Computed values

β-Si₃N₄(0001) with a mixed termination of 6.0 OH nm⁻² and 6.0 NH nm⁻², etch step (*N)2(*NH)SiF + HF(g) → (*N)(*NH)SiF2 + *NH (HF breaking the Si-N back bond (to *N)), simulation cell of 1.50 nm²; HSE06-D3(BJ)//r2SCAN+rVV10 with a CCSD(T) cluster correction (remark: r2SCAN+rVV10 missed its lab check on barriers; a higher saddle may lie on the way; the saddle may be that of another motion; the surface is metastable, as it has a lower form); energy barrier from the adsorbed reactants to the transition state 1.42 eV